Calculated properties

Q: What does r2SCAN+rVV10 give for Ca3Mg2As2Te2 (space group P-3m1)?
A: The mass per unit volume is 3.91 g/cc, the E_hull (compound itself excluded from the hull) is 21 meV per atom and the cohesive energy Ec is 3.84 eV atom⁻¹.

Task: estimate the r2SCAN+rVV10 result for K5Tl3O (space group Immm).
Answer: mass per unit volume 4.63 g/cc, E_hull (compound itself excluded from the hull) -13 meV per atom and cohesive energy Ec 2.14 eV atom⁻¹